TASK run on O interstitial near the SiO2/4H-SiC(1-100) interface, 0.1 Å into the amorphous SiO2 from interface 2, bonded to 3 Si at charge +2, bonded to 2 Si at charge -2 (remark: one site in one model; includes a wider rearrangement of the stack; the defect moves or rebonds away from this site; the same calculation in HSE06 missed its lab check) finished: transition level above valence band of 4H-SiC (+1/0) = 1.07 eV
binary-encounter-Bethe (BEB) theory on G0W0 levels//ωB97X-D3(BJ) run on gaseous SiMe2(tBu), name: (tert-butyl)dimethylsilicon (remark: not checked against measurements) finished: electron energy at the peak of the ionization cross section = 68 eV